Calculated properties

According to LDA on r²SCAN+rVV10 geometries, an MFM capacitor at V = 0 (film: Pca21 Hf<sub>0.5</sub>Zr<sub>0.5</sub>O<sub>2</sub> (001), both electrodes: TaN (111) with Ta termination) (8 cation planes thick, ordered alloy, rock-salt TaN strained to fit the film, abrupt single-domain model, polarization counted from cubic fluorite, polarized from bottom to top, with one O vacancy in the outermost layer at the bottom interface, one per 79 Å², neutral cell) (remark: not checked against measurements; an electrode reconstructed; includes a change in the film far from the defect; includes the electrode's rearranging) has a vacancy formation energy E<sub>f</sub> (O<sub>2</sub> reference at 0 K, no correction) of 5.19 eV.

According to LDA on r²SCAN+rVV10 geometries, a polar orthorhombic Hf<sub>0.5</sub>Zr<sub>0.5</sub>O<sub>2</sub>(111) thin film (space group Pca2_1) with platinum (111) top and bottom electrodes shorted together (6 cation planes thick, ordered alloy, fcc Pt strained to fit the film, abrupt single-domain model, polarization counted from cubic fluorite, polarized from bottom to top, with one O vacancy just above cation plane 1 from the bottom (by its place in the cubic fluorite), on a site that is fourfold in the bulk, one per 45 Å², neutral cell) (remark: not checked against measurements; an electrode reconstructed) has a vacancy formation energy E<sub>f</sub> (O<sub>2</sub> reference at 0 K, no correction) of 3.90 eV.

At the LDA on r²SCAN+rVV10 geometries level, a zero-bias MIM junction of FE Hf<sub>0.5</sub>Zr<sub>0.5</sub>O<sub>2</sub>(001) (Pca2_1) with Mo(110) on both sides (8 cation planes thick, ordered alloy, bcc Mo strained to fit the film, abrupt single-domain model, polarization counted from cubic fluorite, polarized from bottom to top, with one O vacancy between cation planes 3 and 4 from the bottom, on a site that is fourfold in the bulk, one per 79 Å², neutral cell) (remark: not checked against measurements) shows a vacancy formation energy E<sub>f</sub> (O<sub>2</sub> reference at 0 K, no correction) of 6.53 eV.

According to LDA on r²SCAN+rVV10 geometries, a shorted capacitor of polar (Pca21) Hf0.5Zr0.5O2 (111) between Ru(0001) electrodes (6 cation planes thick, ordered alloy, hcp Ru strained to fit the film, abrupt single-domain model, polarization counted from cubic fluorite, polarized from bottom to top, with one O vacancy just under cation plane 3 from the bottom (by its place in the cubic fluorite), on a site that is threefold in the bulk, one per 45 Å², neutral cell) (remark: not checked against measurements; includes a change in the film far from the defect) has a vacancy formation energy E<sub>f</sub> (O<sub>2</sub> reference at 0 K, no correction) of 6.46 eV.

According to PBEsol with a finer k-mesh on r²SCAN+rVV10 geometries, a polar orthorhombic Hf<sub>0.5</sub>Zr<sub>0.5</sub>O<sub>2</sub>(111) thin film (space group Pca2_1) with rhodium (111) top and bottom electrodes shorted together (6 cation planes thick, ordered alloy, fcc Rh strained to fit the film, abrupt single-domain model, polarization counted from cubic fluorite, polarized from bottom to top, with one O vacancy in the outermost layer at the bottom interface, one per 45 Å², neutral cell) (remark: not checked against measurements) has a vacancy formation energy E<sub>f</sub> (O<sub>2</sub> reference at 0 K, no correction) of 2.80 eV.

At the PBEsol on r²SCAN+rVV10 geometries level, an MFM capacitor at V = 0 (film: Pca21 Hf<sub>0.5</sub>Zr<sub>0.5</sub>O<sub>2</sub> (001), both electrodes: TiN (111) with Ti termination) (8 cation planes thick, ordered alloy, rock-salt TiN strained to fit the film, abrupt single-domain model, polarization counted from cubic fluorite, polarized from bottom to top, with one O vacancy between cation planes 3 and 4 from the bottom, on a site that is fourfold in the bulk, one per 79 Å², neutral cell) (remark: not checked against measurements; the film became distorted at an interface) shows a vacancy formation energy E<sub>f</sub> (O<sub>2</sub> reference at 0 K, no correction) of 6.09 eV.

At the PBEsol on r²SCAN+rVV10 geometries level, a short-circuited RhAl(110)/Hf<sub>0.5</sub>Zr<sub>0.5</sub>O<sub>2</sub>(001)/RhAl(110) capacitor with a ferroelectric Pca2_1 film (8 cation planes thick, ordered alloy, CsCl-type RhAl strained to fit the film, abrupt single-domain model, polarization counted from cubic fluorite, polarized from bottom to top, with one O vacancy in the outermost layer at the bottom interface, one per 79 Å², neutral cell) (remark: not checked against measurements) shows a vacancy formation energy E<sub>f</sub> (O<sub>2</sub> reference at 0 K, no correction) of 3.19 eV.